Relaxed structures from a DFT study of randomly placed Ar atoms on Al sites in CuAl2 (I4/mcm); 2.9 per 100 lattice sites, or 4% of the Al sites

They can include metastable forms, forms that only their symmetry keeps from distorting, and reference structures, such as a clean host or a free molecule. Many lattices were held, and may come from another functional. Learned potentials proposed many of the starting structures, and made any amorphous part.

A periodic cell (134 Al, 6 Ar and 70 Cu atoms), relaxed in PBEsol with the lattice free:
210
Lattice="-12.0509 -6.0198 4.8853 -6.0615 12.0956 -4.9051 -3.0159 -9.0645 -12.263" pbc="T T T"
Cu -9.048 3.052 -15.944
Al -8.052 -0.952 -14.755
Al -10.084 0.926 -14.731
Cu -12.079 0.045 -13.484
Cu -9.069 3.049 -13.495
Cu -8.719 -2.904 -13.44
Al -17.134 -3.964 -12.396
Al -19.108 -1.984 -12.38
Al -3.974 -7.002 -12.26
Al -5.035 -4.006 -12.287
Al -16.027 -0.888 -12.345
Al -14.079 0.965 -12.278
Al -11.062 2.018 -12.266
Al -14.152 -5.107 -12.158
Al -8.058 -5.108 -12.198
Al -13.103 -1.954 -12.233
Al -6.857 -2.008 -12.197
Al -9.992 -0.907 -12.228
Al -8.072 1.035 -12.171
Al -7.104 4.031 -12.202
Al -11.293 -3.932 -11.989
Cu -18.073 -5.963 -11.069
Cu -15.016 -3.042 -11.056
Cu -9.088 -3.016 -11.095
Cu -9.06 -9.095 -11.025
Cu -12.075 -6.097 -10.984
Cu -5.998 -6.047 -11.035
Cu -12.083 0.001 -11.032
Cu -6.03 0.051 -11.025
Cu -9.096 3.069 -11.034
Al -8.08 -7.057 -9.94
Al -10.016 -5.049 -9.864
Al -7.008 -3.979 -9.943
Al -5.064 -2.003 -9.908
Al -8.112 -0.953 -9.919
Al -9.996 -11.171 -9.85
Al -13.082 -10.061 -9.849
Al -6.975 -10.055 -9.845
Al -11.143 -8.178 -9.825
Al -5.064 -8.127 -9.837
Al -17.072 -8.002 -9.826
Al -14.133 -7.038 -9.824
Al -15.987 -5.092 -9.824
Al -3.998 -5.056 -9.839
Al -19.444 -4.315 -9.835
Al -13.033 -3.959 -9.777
Ar -17.446 -2.326 -9.824
Al -11.097 -2.026 -9.789
Al -14.132 -0.98 -9.782
Al -16.094 0.924 -9.826
Al -10.042 0.976 -9.848
Al -13.031 2.021 -9.789
Al -7.009 2.092 -9.804
Al -11.133 3.973 -9.801
Al -8.045 5.065 -9.788
Cu -12.053 -12.041 -8.605
Cu -8.995 -9.187 -8.617
Cu -15.065 -9.035 -8.608
Cu -6.153 -6.174 -8.605
Cu -18.07 -5.96 -8.599
Cu -12.166 -5.977 -8.588
Cu -9.054 -3.039 -8.611
Cu -12.077 0.005 -8.591
Cu -6.05 0 -8.597
Cu -18.236 0.157 -8.57
Cu -15.081 3.011 -8.618
Cu -9.081 3.014 -8.618
Cu -5.97 5.948 -8.565
Cu -14.99 -3.052 -8.544
Al -17.107 2.089 -7.477
Al -14.128 -11.058 -7.409
Al -11.064 -9.985 -7.388
Al -13.034 -8.039 -7.371
Al -4.088 -7.051 -7.369
Al -16.035 -6.975 -7.397
Al -2.209 -5.072 -7.411
Al -7.857 -4.818 -7.361
Al -7.434 -1.635 -7.369
Al -10.093 -0.962 -7.35
Al -3.935 -0.837 -7.409
Al -8.135 1 -7.41
Al -11.15 2.061 -7.384
Al -6.982 3.921 -7.42
Al -10.063 5.074 -7.409
Al -8.148 7.01 -7.395
Al -6.947 -8.235 -7.35
Ar -9.697 -6.714 -7.339
Al -14.139 -5.061 -7.317
Al -17.122 -3.953 -7.265
Al -11.132 -3.925 -7.331
Ar -5.374 -3.599 -7.302
Al -13.014 -2.018 -7.337
Al -15.983 -0.906 -7.347
Al -14.097 1.007 -7.349
Al -5.06 2.042 -7.348
Al -13.049 3.991 -7.337
Cu -12.114 -11.949 -6.192
Cu -15.068 -9.012 -6.165
Cu -18.042 -0.07 -6.195
Cu -15.131 3.03 -6.164
Cu -9.099 2.978 -6.191
Cu -6.075 6.042 -6.158
Cu -12.113 6.067 -6.162
Cu -8.983 -9.207 -6.112
Cu -6.141 -6.175 -6.098
Cu -12.142 -5.956 -6.104
Cu -15.071 -2.984 -6.135
Cu -9.035 -3.038 -6.092
Cu -3.023 -2.894 -6.133
Cu -12.071 0.016 -6.13
Cu -6.035 -0.025 -6.139
Cu -9.082 9.092 -6.144
Al -8.251 5.12 -5.265
Al -13.054 -9.975 -4.967
Al -4.012 1.002 -4.963
Al -7.046 2.042 -5.025
Ar -18.766 2.401 -4.969
Al -11.164 3.996 -5.033
Al -5.042 3.972 -5.035
Al -10.112 7.087 -4.98
Al -6.986 8.152 -4.97
Al -14.159 -12.968 -4.939
Al -11.121 -8.125 -4.889
Al -14.125 -6.931 -4.941
Al -3.914 -5.076 -4.855
Al -16.046 -5.033 -4.897
Al -13.016 -3.918 -4.894
Al -17.104 -2.052 -4.906
Al -11.085 -2.022 -4.897
Al -14.093 -0.964 -4.915
Al -2.114 -0.863 -4.899
Al -15.991 0.938 -4.946
Al -10.056 0.947 -4.919
Al -13.067 2.057 -4.948
Al -14.092 5.101 -4.929
Al -8.061 -7.039 -4.767
Al -10.001 -5.001 -4.787
Al -5.107 -1.947 -4.755
Al -8.103 -0.941 -4.805
Al -7.045 -4.002 -4.741
Cu -9.193 2.984 -3.76
Cu -5.715 6.146 -3.808
Cu -15.003 -8.949 -3.742
Cu -12.032 -5.982 -3.709
Cu -5.984 -6.03 -3.687
Cu -15.069 -2.996 -3.697
Cu -3.133 -2.943 -3.653
Cu -12.092 0.006 -3.68
Cu -6.086 0.107 -3.665
Cu -15.112 3.024 -3.711
Cu -3.033 3.025 -3.687
Cu -12.079 6.057 -3.702
Cu -9.092 9.107 -3.712
Cu -9.066 -2.976 -3.622
Al -13.021 -7.986 -2.582
Al -10.007 -7.01 -2.537
Al -14.053 -5.001 -2.471
Al -13.021 -2.053 -2.472
Al -15.997 -0.954 -2.466
Al -14.118 0.996 -2.477
Al -11.166 1.998 -2.457
Ar -6.821 3.897 -2.466
Al -13.083 3.983 -2.52
Al -3.833 5.113 -2.482
Ar -8.197 6.431 -2.493
Al -14.1 7.059 -2.467
Al -11.099 8.107 -2.48
Al -8.108 -5.077 -2.428
Al -11.109 -3.958 -2.417
Al -5.12 -3.947 -2.423
Al -7.019 -2.008 -2.416
Al -0.977 -2.013 -2.352
Al -10.04 -0.96 -2.435
Al -3.993 -0.94 -2.393
Al -8.166 0.968 -2.445
Al -2.036 0.961 -2.448
Al -4.763 1.774 -2.419
Al -17.092 2.059 -2.4
Al -10.445 4.666 -2.448
Al -16.022 5.158 -2.412
Cu -15.053 -2.998 -1.258
Cu -15.044 3.064 -1.267
Cu -12.064 -6.041 -1.249
Cu -9.054 -3.003 -1.202
Cu -12.083 -0.009 -1.236
Cu -6.069 0.022 -1.207
Cu -9.176 2.961 -1.159
Cu -3.006 3.032 -1.221
Cu -12.064 6.078 -1.226
Al -15.886 1.03 -0.111
Al -17.11 4.051 -0.118
Al -10.719 -7.709 -0.01
Al -9.996 -5.025 0.002
Al -13.04 -3.988 -0.016
Al -6.996 -3.991 -0.01
Al -11.128 -2.063 0.001
Al -5.074 -2.041 -0.012
Al -14.105 -0.985 -0.025
Al -2.042 -0.951 0.036
Al -8.102 -0.949 0.026
Al -10.05 0.935 0.026
Al -13.033 2.055 -0.001
Al -3.951 0.932 0.056
Al -7.023 2.014 0.073
Cu -12.072 -6.039 1.22
Cu -9.048 -3.02 1.219
Cu -12.086 -0.007 1.202
Al -11.105 -3.95 2.418
Al -13.019 -2.028 2.425
Cu -12.069 -5.981 3.665

A periodic cell (134 Al, 6 Ar and 70 Cu atoms), relaxed in PBEsol with the lattice free:
210
Lattice="-2.9996 -3.0538 -12.3078 -2.9978 -15.1248 2.4257 -15.0558 3.0466 2.4771" pbc="T T T"
Cu -5.991 -6.076 -11.084
Cu -2.968 -3.056 -11.077
Cu -9.066 -3.142 -11.049
Al -9.897 -11.216 -9.856
Al -6.94 -10.03 -9.859
Al -5.019 -8.111 -9.884
Al -10.704 -7.751 -9.869
Al -8.026 -7.014 -9.896
Al -3.946 -5.11 -9.861
Al -5.058 -2.157 -9.857
Al -6.842 -16.096 -9.804
Al -7.9 -13.033 -9.79
Al -10.028 -5.097 -9.827
Al -13.031 -4.056 -9.845
Al -7.009 -4.061 -9.834
Al -11.083 -2.153 -9.828
Al -14.052 -0.994 -9.829
Cu -9.04 -9.099 -8.675
Cu -8.947 -15.232 -8.636
Cu -11.952 -12.27 -8.575
Cu -5.935 -12.083 -8.611
Cu -15.177 -9.041 -8.589
Cu -12.094 -6.107 -8.617
Cu -6.006 -6.086 -8.632
Cu -18.036 -5.994 -8.611
Cu -9.077 -3.128 -8.604
Cu -15.031 -3.023 -8.606
Cu -2.997 -3.047 -8.637
Al -8.057 -11.194 -7.546
Al -13.687 -10.776 -7.471
Al -11.013 -10.07 -7.467
Al -4.997 -10.036 -7.514
Al -7.017 -8.116 -7.524
Al -3.894 -6.975 -7.469
Al -5.034 -4.02 -7.456
Al -11.083 -16.219 -7.38
Al -5.1 -16.095 -7.397
Al -12.951 -14.298 -7.362
Al -18.976 -14.14 -7.376
Al -9.943 -13.2 -7.411
Ar -15.719 -12.748 -7.374
Al -20.065 -11.026 -7.35
Al -18.979 -8.026 -7.388
Al -16.02 -7.015 -7.36
Al -14.112 -5.089 -7.389
Al -8.114 -5.131 -7.415
Al -11.128 -4.07 -7.384
Al -17.079 -3.975 -7.382
Al -7.064 -2.199 -7.424
Al -10.056 -1.096 -7.374
Al -16.038 -1.022 -7.366
Al -7.001 -14.095 -7.317
Al -17.18 -9.987 -7.318
Al -13.028 -8.082 -7.339
Al -10.019 -7.038 -7.325
Al -13.007 -2.116 -7.336
Cu -9.069 -15.274 -6.208
Cu -5.847 -12.023 -6.175
Cu -9.003 -9.09 -6.212
Cu -12.083 -6.086 -6.157
Cu -6.069 -5.961 -6.225
Cu -9.137 -3.119 -6.164
Cu -3.008 -3.075 -6.195
Cu -15.05 -3.035 -6.155
Cu -15.021 -15.272 -6.137
Cu -12.045 -12.187 -6.145
Cu -18.16 -12.062 -6.109
Cu -15.053 -9.131 -6.137
Cu -18.021 -6.011 -6.143
Cu -12.087 -0.033 -6.141
Al -7.003 -16.16 -5.072
Al -11.157 -14.328 -5.075
Al -7.181 -10.29 -5.118
Al -5.039 -14.128 -5.004
Al -10.443 -10.696 -4.953
Al -8.131 -6.945 -4.986
Al -15.945 -5.073 -4.955
Al -4 -5.099 -4.973
Al -7.102 -4.012 -4.978
Al -5.067 -2.229 -5.034
Al -8.229 -1.153 -4.969
Al -1.874 -1.172 -4.954
Al -17.156 -14.217 -4.872
Al -3.749 -11.145 -4.939
Al -18.954 -9.989 -4.92
Ar -5.345 -8.411 -4.943
Al -17.037 -8.1 -4.925
Al -11.108 -8.055 -4.922
Al -14.1 -7.065 -4.913
Al -10.075 -5.103 -4.92
Al -13.036 -4.029 -4.944
Al -11.148 -2.089 -4.897
Al -17.058 -2.025 -4.938
Al -14.112 -0.989 -4.919
Al -16.007 0.945 -4.941
Al -14.066 -13.123 -4.818
Al -16.019 -11.107 -4.802
Al -13.088 -10.097 -4.827
Ar -8.573 -12.616 -4.459
Cu -9.125 -15.386 -3.75
Cu -6.127 -0.26 -3.758
Cu -12.023 -12.156 -3.671
Cu -18.075 -12.109 -3.695
Cu -5.762 -12.025 -3.671
Cu -2.769 -9.073 -3.685
Cu -8.981 -9.048 -3.727
Cu -17.885 -6.064 -3.716
Cu -12.082 -6.055 -3.697
Cu -6.073 -5.903 -3.729
Cu -9.115 -3.072 -3.697
Cu -2.995 -3.063 -3.715
Cu -15.056 -3.017 -3.698
Cu -12.103 -0.025 -3.661
Cu -15.028 -9.087 -3.648
Al -6.842 -14.527 -2.922
Al -3.741 -13.026 -2.55
Al -10.552 -13.728 -2.468
Al -16.019 -13.096 -2.453
Al -7.369 -10.473 -2.474
Al -12.997 -8.114 -2.466
Al -7.018 -7.884 -2.472
Al -15.914 -7.054 -2.45
Al -10 -7.018 -2.506
Al -3.838 -6.945 -2.472
Al -8.108 -5.072 -2.469
Al -14.101 -5.044 -2.465
Al -1.97 -5.013 -2.456
Al -17.086 -3.972 -2.482
Al -11.147 -3.985 -2.499
Al -5.03 -4.025 -2.484
Al -4.375 -1.379 -2.482
Al -16.028 -0.976 -2.478
Al -13.134 -14.225 -2.43
Al -14.081 -11.186 -2.423
Al -17.024 -10.092 -2.417
Al -11.069 -10.055 -2.439
Al -4.784 -9.846 -2.41
Al -7.083 -2.159 -2.442
Al -13.037 -2.034 -2.44
Al -0.927 -2.046 -2.43
Al -10.067 -1.021 -2.442
Al -14.094 0.95 -2.439
Cu -5.663 -11.77 -1.272
Cu -12.061 -6.043 -1.261
Cu -5.934 -6.016 -1.288
Cu -12.008 -12.174 -1.201
Cu -18.04 -12.111 -1.25
Cu -14.991 -9.111 -1.197
Cu -9.005 -9.056 -1.216
Cu -2.846 -8.993 -1.223
Cu -15.053 -2.981 -1.243
Cu -9.084 -3.04 -1.245
Cu -2.984 -2.991 -1.235
Cu -6.068 -0.106 -1.2
Cu -12.054 -0.013 -1.201
Ar -8.317 -12.728 -0.532
Ar -5.706 -14.204 -0.145
Al -11.178 -8.117 -0.14
Al -7.983 -7.006 -0.119
Al -10.046 -5.031 -0.142
Al -7.022 -4.008 -0.092
Al -13.014 -3.931 -0.056
Al -14.065 -13.112 0.017
Al -15.958 -11.15 0.002
Al -10.325 -10.799 0.028
Al -13.045 -10.123 -0.005
Al -16.933 -8.025 0.048
Al -4.9 -7.994 0.003
Al -14.103 -7.031 -0.039
Al -1.984 -6.944 -0.016
Al -15.901 -4.998 0.032
Al -3.952 -5.044 -0.019
Al -0.937 -3.956 -0.017
Al -11.086 -2.035 0.007
Al -8.1 -1.037 0.015
Al -1.994 -0.991 0.04
Al -14.091 -0.93 0.011
Al -10 0.924 0.025
Al -13.022 2.01 0.013
Al -11.142 -14.273 0.147
Al -3.758 -11.033 0.071
Al -6.777 -9.905 0.108
Al -5.074 -2.113 0.069
Cu -17.979 -12.128 1.202
Cu -8.877 -9.24 1.221
Cu -2.907 -8.983 1.233
Cu -12.163 -5.951 1.164
Cu -6.017 -6.042 1.183
Cu -9.088 -3.066 1.222
Cu -15.012 -2.944 1.229
Cu -12.016 -12.121 1.275
Cu -5.819 -11.865 1.31
Cu -14.974 -9.084 1.277
Cu -12.034 0.022 1.253
Ar -9.655 -6.692 2.285
Al -14.116 -11.186 2.434
Al -17.089 -10.092 2.418
Al -12.971 -8.001 2.391
Al -9.937 -13.146 2.486
Al -7.998 -11.219 2.519
Al -10.984 -10.056 2.5
Al -15.931 -6.953 2.474
Al -14.092 -4.968 2.459
Al -11.178 -3.93 2.454
Al -13.021 -1.975 2.475
Al -14.053 1.006 2.493
Al -7.012 -14.249 2.633
Cu -11.969 -12.223 3.68
Cu -17.98 -12.091 3.699
Cu -15.164 -8.999 3.678

A periodic cell (134 Al, 6 Ar and 70 Cu atoms), relaxed in PBEsol with the lattice free:
210
Lattice="12.097 -6.0264 0.0024 -3.021 -9.0384 12.2949 -3.0383 -9.0623 -12.3176" pbc="T T T"
Cu -2.913 -8.952 -11.065
Al -0.901 -9.929 -9.826
Al 7.032 -14.172 -9.712
Al 4.012 -13.066 -9.745
Al 2.04 -11.068 -9.742
Cu 3.06 -15.119 -8.644
Cu 0.009 -12.059 -8.631
Cu -2.93 -8.935 -8.559
Cu 6.061 -12.096 -8.548
Cu 3.017 -9.049 -8.546
Al 5.061 -14.076 -7.361
Al 2.069 -13.046 -7.401
Al 0.969 -10.01 -7.366
Al 7.043 -15.915 -7.338
Al -0.92 -14.092 -7.342
Al 8.107 -13.006 -7.312
Al 3.967 -11.124 -7.322
Al -1.952 -11.039 -7.303
Al 6.991 -10.009 -7.326
Al -0.919 -8.075 -7.335
Cu 6.182 -17.953 -6.215
Cu 3.06 -15.075 -6.196
Cu 0.056 -12.046 -6.154
Cu 6.045 -12.031 -6.119
Cu 3.002 -9.052 -6.121
Cu -2.982 -9.015 -6.135
Cu -0.007 -6.048 -6.126
Al 5.147 -15.96 -5.059
Al -0.847 -15.943 -4.962
Al 1.031 -14.046 -4.952
Al 3.981 -12.985 -4.99
Al 7.317 -19.868 -4.911
Al 2.142 -17.102 -4.916
Al 8.199 -17.092 -4.945
Al 7.048 -14.072 -4.923
Al -1.963 -13.012 -4.94
Al 2.069 -11.085 -4.912
Al 8.086 -11.129 -4.905
Al -0.953 -10.003 -4.9
Al 5.056 -10 -4.895
Al 0.947 -8.094 -4.908
Al 6.983 -8.093 -4.902
Al -2.058 -6.995 -4.914
Al 3.957 -7.007 -4.902
Al -1.027 -4.025 -4.897
Cu 6.041 -18.106 -3.775
Cu 3.018 -15.008 -3.759
Cu -2.887 -15.024 -3.707
Cu 0.036 -12.021 -3.698
Cu 6.036 -12.045 -3.697
Cu 9.002 -9.085 -3.701
Cu -3.015 -9.014 -3.687
Cu 3.003 -9.041 -3.693
Cu -0.041 -6.063 -3.699
Al 1.469 -19.54 -2.562
Al 4.41 -16.63 -2.575
Al 7.165 -16.144 -2.572
Al 0.993 -15.97 -2.576
Al 4.964 -13.947 -2.58
Al 4.189 -19.294 -2.475
Al -0.903 -14.063 -2.473
Al 2.037 -13.019 -2.482
Al 8.085 -13.004 -2.45
Al -3.874 -12.945 -2.451
Al -1.985 -11.078 -2.479
Al 3.932 -11.07 -2.496
Al 10.024 -11.119 -2.501
Al 0.985 -10.003 -2.469
Al 6.957 -10.01 -2.499
Al -0.943 -8.115 -2.491
Al 5.043 -8.095 -2.488
Al 11.029 -8.149 -2.481
Al 8.049 -7.083 -2.481
Al 1.998 -7.033 -2.49
Al 3.919 -5.132 -2.451
Al 0.876 -3.999 -2.486
Ar 6.324 -21.434 -2.371
Al -2.086 -17.035 -2.427
Cu 2.98 -21.184 -1.251
Cu 5.933 -11.982 -1.268
Cu -2.93 -9.085 -1.261
Cu -0.016 -6.069 -1.276
Cu 6.062 -6.138 -1.252
Cu 2.915 -2.936 -1.288
Cu -0.053 -18.073 -1.24
Cu 6.109 -18.095 -1.25
Cu -2.897 -14.994 -1.218
Cu 3.036 -15.029 -1.238
Cu 0.035 -12.036 -1.239
Cu 8.998 -9.141 -1.25
Cu 3.006 -9.015 -1.249
Al -4.003 -17.052 -0.065
Ar 6.388 -14.728 -0.095
Al 7.99 -11.2 -0.068
Al 2.066 -5.021 -0.132
Al -1.014 -4.043 -0.134
Ar 5.616 -3.381 -0.144
Al 0.973 -2.047 -0.058
Al 2.012 -19.183 -0.009
Al 8.185 -17.173 0.004
Al 4.11 -17.111 -0.014
Al 1.556 -16.62 -0.003
Al -1.031 -16.026 0.035
Al 0.972 -14.015 0
Al -1.96 -13.016 0.025
Al 3.873 -12.965 0.029
Al 2.016 -11.016 0.001
Al -0.922 -10.027 -0.02
Al 5.001 -10.006 -0.029
Al 0.974 -8.071 -0.038
Al 6.977 -8.14 -0.028
Al 9.935 -7.099 -0.032
Al -2.079 -7.04 -0.044
Al 4.026 -6.962 -0.032
Al 8.101 -5.139 0.048
Al 4.792 -22.421 0.061
Al 7.346 -19.932 0.072
Al 4.66 -19.748 0.077
Al -2.11 -18.964 0.079
Cu 0.036 -12.05 1.249
Cu 5.932 -12.011 1.213
Cu 8.921 -9.194 1.172
Cu -2.942 -9.134 1.198
Cu 3.026 -8.998 1.198
Cu 6.099 -6.108 1.233
Cu 0.018 -6.017 1.15
Cu 2.942 -2.923 1.228
Cu 2.974 -21.15 1.299
Cu 0.03 -18.125 1.279
Cu 6.068 -18.076 1.294
Cu -2.972 -15.073 1.278
Cu 3.044 -15.097 1.261
Al 8.026 -13.107 2.278
Al 10.013 -11.205 2.289
Al -0.936 -8.079 2.318
Al 2.111 -6.991 2.345
Al -2.055 -11.159 2.394
Al 3.93 -11.099 2.428
Al 6.946 -10.049 2.437
Al 5.09 -8.073 2.44
Al 8.126 -7.063 2.415
Al 4.082 -5.066 2.435
Al 1.364 -4.332 2.427
Al -2.001 -17.1 2.487
Al 7.034 -16.099 2.549
Al -5.003 -16.013 2.493
Al 5.01 -14.175 2.537
Al -0.952 -14.082 2.504
Al 2.048 -13.066 2.49
Al 0.98 -9.984 2.453
Ar -0.668 -2.351 2.474
Al 4.022 -17.13 2.645
Al 0.921 -16.02 2.583
Al -3.965 -13.03 2.551
Al 5.123 -20.221 2.665
Al 2.046 -19.09 2.664
Cu 9.049 -15.063 3.621
Cu 5.958 -12.149 3.613
Cu -0.013 -5.968 3.629
Cu 6.06 -18.143 3.749
Cu -2.994 -15.083 3.733
Cu 2.978 -15.121 3.726
Cu 0.042 -12.053 3.708
Cu 3.087 -9.051 3.653
Cu 9.055 -9.069 3.656
Al 6.946 -14.202 4.833
Al 2.145 -11.145 4.819
Al -1.197 -10.291 4.832
Al 5.18 -10.051 4.82
Al 1.267 -7.866 4.784
Al 8.075 -17.149 4.943
Al 0.962 -14.137 4.91
Al -2.082 -13.064 4.913
Al 3.96 -13.113 4.893
Al 7.095 -8.069 4.909
Al -1.434 -7.601 4.886
Al 4.082 -6.945 4.897
Al 7.036 -20.164 4.966
Al 2.04 -17.153 4.973
Al 5.047 -16.077 4.975
Al -0.976 -16.049 4.959
Ar 8.629 -11.603 5.007
Al -0.808 -3.94 4.979
Cu -0.077 -12.216 6.14
Cu 5.909 -12.131 6.097
Cu -3.025 -9.081 6.118
Cu 3.229 -8.977 6.075
Cu 0.071 -6.069 6.144
Cu 6.025 -18.122 6.17
Cu 2.963 -15.105 6.171
Ar 0.544 -9.576 7.101
Al 3.885 -11.104 7.214
Al 7.034 -9.995 7.16
Al 5.014 -14.173 7.305
Al 6.967 -16.109 7.361
Al -1.015 -14.166 7.409
Al 7.78 -13.332 7.37
Al 1.976 -13.03 7.374
Al -2.146 -11.197 7.395
Al -1.519 -7.55 7.584
Cu 6.023 -12.034 8.524
Cu 8.976 -15.21 8.609
Cu 2.961 -15.064 8.605
Cu -0.095 -12.152 8.629
Cu 3.094 -8.893 8.565
Al 4.15 -13.244 9.743
Al 1.725 -10.77 9.688
Al 6.909 -14.24 9.847
Al -1.067 -9.896 9.848
Cu 8.962 -15.207 11.125
